Calculated properties

Pt2Cu3Au3 in P2/m was studied in r2SCAN, where its heat of formation equals -0.04 eV atom⁻¹. Within PBEsol, Cs6TaNbSe8 in P-43m is found to have an electron effective mass of 0.87 m0.